DFT results

| compound | system | functional | remark | result |
|---|---|---|---|---|
| Th impurity at a coherent Ir(111)–Ru(0001) interface | areal solute density 1/0.77 nm⁻², commensurate 1:1 surface cells, θ = 0°, ε(Ru) = 0.5%, 0.5% | r²SCAN | not checked against measurements; an idealized interface, with no sites tried inside the Ru; the conductor would break within itself first | free-surface segregation energy from a substitutional site in bulk Ir (negative if bound) (solute on the Ir fracture surface) -4.39 eV |
| Co solute atom at the [1-10]-axis Σ11 symmetric tilt CSL boundary on the (113) plane of fcc Ir | Γ = 1/0.86 atoms/nm² | r²SCAN | not checked against measurements; may not be fully relaxed | free-surface segregation energy from a substitutional site in bulk Ir (negative if bound) (solute left where the cleavage finds it) -0.28 eV |